Computed values

## Ge3C (space group Imm2), (100) surface, 9.3 Å film
BEEF-vdW results
remark: doubtful: it includes the strain energy of another functional's geometry
surface energy: -0.23 J/m²

## Ba$_2$GaSnAs (0 1 0) surface (space group #11), 6.9 Å thick film
HSE12 results
remark: doubtful: it includes the strain energy of another functional's geometry
surface energy: 0.69 J/m²

## Nb$_3$Cr (1 1 0) surface (space group #225), 4.5 Å thick film
MACE-MPA-0 (machine-learned potential) results
surface energy: 2.08 J/m²

## MnFe2Ni3 (space group Amm2), (110) surface, 4.9 Å film
DFT-HSE06 results
remark: doubtful: it includes the strain energy of another functional's geometry
surface energy: 1.81 J/m²

## NiAlP (1 1 0) surface (space group #216), 7.7 Å thick film
DFT-PBEsol results
surface energy: 1.26 J/m²

## PtSbAs (1 0 0) surface (space group #14), 12.5 Å thick film
DFT-r2SCAN results
surface energy: 0.86 J/m²

## orthorhombic silver indium selenide (1 0 0) surface, 3.7 Å thick film
PET-OMat-S+D3(BJ) (machine-learned potential) results
surface energy: 0.40 J/m²

## Rh2O3(II)-type gallium oxide (0 1 0) surface, 7.5 Å thick film
DFT-HSE06 results
surface energy: 1.57 J/m²

## Ta$_2$AlO$_6$ (0 0 1) surface (space group #136), 4.5 Å thick film
DFT-r2SCAN results
surface energy: 2.87 J/m²

## Pt$_4$Pd$_3$Sb (1 0 0) surface (space group #139), 6.0 Å thick film
DFT-r2SCAN results
surface energy: 1.61 J/m²

## potassium hexabromoiridate(IV) (K$_2$IrBr$_6$) (space group #12), (0 0 1) slab, 17.8 Å thick film
TM results
remark: doubtful: it includes the strain energy of another functional's geometry
surface energy: 0.13 J/m²

## LaIr$_4$B$_4$ (0 0 1) surface (space group #86), 4.0 Å thick film
DFT-HSE06 results
remark: doubtful: it includes the strain energy of another functional's geometry
surface energy: 2.12 J/m²

## La$_2$Pt$_2$Au (1 0 1) surface (space group #127), 12.1 Å thick film
DFT-r2SCAN results
surface energy: 1.10 J/m²

## Hf2PdP2 (space group P63/mmc), (11-20) surface, 7.8 Å film
MACE-MPA-0 (machine-learned potential) results
surface energy: 1.30 J/m²

## Au$_2$Cu$_8$Ge (1 1 0) surface (space group #12), 9.6 Å thick film
DFT-r2SCAN results
surface energy: 1.38 J/m²

## Ag$_2$V$_3$S$_6$Se (10$\bar{1}$0) surface (space group #189), 14.1 Å thick film
r²SCAN+rVV10 results
surface energy: 1.19 J/m²

## Ti$_3$Co$_2$Cu$_3$ (10$\bar{1}$0) surface (space group #189), 11.2 Å thick film
DFT-HSE06 results
remark: doubtful: it includes the strain energy of another functional's geometry
surface energy: 2.75 J/m²

## AgCu4Al2 (space group I4/mmm), (100) surface, 6.0 Å film
HISS results
remark: doubtful: it includes the strain energy of another functional's geometry
surface energy: 1.50 J/m²

## LaYO3 (space group R-3), (0001) surface, 10.2 Å film
MACE-MPA-0 (machine-learned potential) results
surface energy: 1.00 J/m²

## NbMo$_6$ (0001) surface (space group #166), 12.7 Å thick film
DFT-PBEsol results
surface energy: 3.57 J/m²

## V$_2$PtSi$_2$ (1 0 0) surface (space group #127), 12.4 Å thick film
SevenNet-l3i5 (machine-learned potential) results
surface energy: 1.32 J/m²

## Cd$_3$Se$_2$Te (0 1 0) surface (space group #9), 11.4 Å thick film
DFT-HSE06 results
surface energy: 0.25 J/m²

## ZrAuIn (11$\bar{2}$0) surface (space group #194), 4.8 Å thick film
DFT-PBEsol results
surface energy: 1.40 J/m²

## BiSb$_3$Te$_6$ (1 0 0) surface (space group #44), 6.5 Å thick film
DFT-HSE06 results
remark: doubtful: it includes the strain energy of another functional's geometry
surface energy: 0.16 J/m²